Simulation summary

At the r2SCAN with half a core hole level, an O atom (neighbours Ga at 1.90 Å (which has 5 O), Zn at 1.98 Å (4 O), Zn at 2.05 Å (4 O), In at 2.19 Å (5 O)) in non-crystalline InGaZnO$_4$ formed by cooling at 270 kelvin per picosecond (defect-free, quenched sample 1, 1 eV broadening, energy scale calibrated to ZnO's measured peak) (remark: such values missed their lab check; a learned potential made the glass) shows an onset of the O K-edge absorption (where the cross-section reaches 0.25 Mb) of 532.11 eV, a centroid of the O K-edge absorption (over 528 to 548 eV) of 538.92 eV, a peak energy of the O K-edge absorption (1st of 3 peaks) of 534.5 eV, a peak energy of the O K-edge absorption (2nd of 3 peaks) of 536.6 eV and a peak energy of the O K-edge absorption (3rd of 3 peaks) of 539.3 eV. At the transition-state theory on HSE06-D3(BJ)//r2SCAN+rVV10 level, H2 adsorbed on methylated amorphous SiO2 (a model of SiOCH), with 2.8 Si-CH3 and 1.4 OH per nm², carrying the product of O-H* + Ru(dmbd)(CO)3 → O-Ru(CO)3(dmbd·H)* (1.45 nm² cell, gas at 10 Pa) (remark: not checked against measurements; one patch of a glass that a learned potential made; the slab may have a lower form) shows a log10 of the equilibrium fractional coverage by the intact molecule, ignoring reactions (250 °C) of -7.5.